Simulation summary

WC gives W₂Ta (P3̄m1) an electronic density of states near the Fermi level (within about 0.2 eV) of 0.448 states/eV per atom and an average v_F of 7.149 10⁵ m/s.